DFT results

Q: What does r²SCAN+U give for F3Mo (space group R32, no. 155)?
A: The magnetic moment is 0.00 μB per atom.

Task: estimate the r²SCAN+U result for FeHO2 (space group Fdd2, no. 43).
Answer: energy above competing phases 19 meV/atom

Task: estimate the r²SCAN result for AlGaGd (space group Imm2, no. 44).
Answer: bulk modulus 78 GPa

Task: estimate the r²SCAN result for As2EuInNi5 (space group P4/mmm, no. 123).
Answer: volume 15.3 Å³ per atom